Calculated properties

Task: estimate the RPBE//rev-vdW-DF2 result for the reaction Ru(acac)2(CO)2(g) + AlCl3(g) + 5/2 H2(g) → RuAl(s) + 2 CH3CCC(CH3)O(g) + 2 CO(g) + 3 HCl(g) + 2 H2O(g) (acac: acetylacetonate) (remark: this method missed its lab check, putting depositions too far uphill).
Answer: reaction energy from total electronic energies 6.37 eV, ΔG_rxn (200 °C, each gas at 1 bar) 2.33 eV, ΔG_rxn (300 °C, each gas at 1 bar) 1.52 eV and ΔG_rxn (400 °C, each gas at 1 bar) 0.72 eV